Calculated properties

* a single Co adatom on α-cristobalite SiO2(101) with 4.9 Si-H per nm², unreacted with the surface: r2SCAN+rVV10 (remark: this method missed its lab check; rests on an intact structure that is metastable against reacting with the surface) binding energy relative to the free atom (positive = bound) 0.44 eV